Simulation summary

WMoGe2Si2 (Cm) was studied in AM05, where its E_form equals -0.34 eV/atom.
MoSeTe (P-6m2) (+2.25% biaxial strain in the (0001) plane, other dimensions held) was studied in rev-vdW-DF2 (remark: doubtful: the gap is so narrow that the bands may be inverted), where its electron effective mass equals 0.66 m_e.
GeBiSbTe4 (C2/m) was studied in PET-OMat-S (machine-learned potential), where its G_Hill equals 10.17 GPa, its E_VRH equals 27.47 GPa, its Poisson's ratio νH in the Hill approximation equals 0.351, its polycrystalline longitudinal elastic wave velocity vl equals 2.526 km/s, its polycrystalline transverse sound velocity equals 1.211 km/s and its Debye temperature from elastic wave velocities equals 128.7 K.
An isolated sheet of Mg2SnBr6 was studied in HSE03, where its E_vac − E_CBM equals 3.14 eV.
Within DFT (PBE), fcc chromium(II) hydride (remark: not the ground state) is found to have a Debye temperature from elastic wave velocities of 814.7 K.
Within PET-OMAD-S+D3(BJ) (machine-learned potential), TiSnS4 (P3m1) is found to have a G_Hill of 27.31 GPa, an E_VRH of 69.04 GPa, an elastic stiffness c11 of 142.8 GPa, an elastic stiffness c12 of 37.40 GPa, an elastic stiffness c13 of 18.13 GPa and an elastic stiffness c33 of 56.53 GPa.
Within PBE+D3(BJ), TaMoS4 (C2/m) (+3% uniaxial strain along [010]) is found to have a largest S–ligand distance in the first coordination shell of 2.459 Å and a ⟨ε⊥⟩ of -0.519 %.
Within DFT (PBEsol), Sr2MnFeO6 (P4/mmm) (+0.8% biaxial strain in the (100) plane) is found to have a density of states within about 0.2 eV of the Fermi energy of 0.291 states/eV per atom, a spin polarization P close to the Fermi level of 30.81 %, a maximum site-projected spin moment of 2.856 μ_B, an E_strained − E_unstrained of 1.299 meV per atom and an average in-plane stress (tensile positive) of 2.706 GPa.